Simulation summary

Crystal & Symmetry & Case & Functional & Cleavage energy [J/m^2] \\
\hline
ordered PtSe₁.₅Te₀.₅ & Pm & nanosheet, 2-layer-thick film & r2SCAN+D3(BJ) & 0.50 \\
MoS₂Te₂Zr & Cm & nanosheet, number of layers: 1 & r2SCAN+D3(BJ) & 0.45 \\
PtS₂ & Pbca & nanosheet, 3-layer-thick film & SCAN+rVV10 & 0.34 \\
ScSeCl & Pmmn & sheet, 3 layers & r2SCAN+D3(BJ) & 0.27 \\
GeSb₂Se₄ & R3m & nanosheet, number of layers: 1 & LDA & 0.35 \\
PtS₄Se₂Sn₂ & Cm & nanosheet, 2-layer-thick film & r2SCAN+D3(BJ) & 0.34 \\
GaInSTe & P3̄m1 & nanosheet, number of layers: 1 & HSE06+D3 & 0.20 \\
InSiS3 & C2/m & sheet, 2 layers & PET-OMat-S+D3(BJ) (machine-learned potential) & 0.32 \\
InSb3S2Te4 & P1 & sheet, 1 layer & r2SCAN+D3(BJ) & 0.29 \\
S₇SeTa₂W₂ & Cm & nanosheet, number of layers: 1 & rVV10 & 0.46 \\
MoNbS₆V & Cm & nanosheet, 2-layer-thick film & r2SCAN+D3(BJ) & 0.51 \\
LuSbI6 & C2 & sheet, 3 layers & HSE06+D3 & 0.12 \\
In2Ga2S3Se & Cm & sheet, 2 layers & PET-MAD-S 1.6+D3(BJ) (machine-learned potential) & 0.33 \\
O₆Pt₂Sn & C2/m & nanosheet, 2-layer-thick film & HSE06+D3 & 0.40 \\
Hf₃S₂SeTe₃ & R3 & nanosheet, 2-layer-thick film & rVV10 & 0.40 \\
Hf2VS4Te2 & C2/m & sheet, 1 layer & rVV10 & 0.32 \\